First-principles data

Crystal; Space group; System; Functional; Remark; Result
AtIBr2; Cmc2_1, no. 36; at 4 GPa; HSE06+D3(BJ); doubtful: this method may have relaxed the cell to another structure than the given one; calculated E_g 1.53 eV
C4H8N10O8; P-1, no. 2; +3% biaxial strain in the (001) plane, other dimensions held; HSE06+D3(BJ); doubtful; hole effective mass (harmonic mean over directions) 7.666 m₀
SrAu2GeO4; I222; -; HSE06; -; calculated E_g 1.45 eV
Sc3Ag3ReSe8; R-3m; -; PBEsol; -; magnetic moment 0.19 Bohr magnetons per atom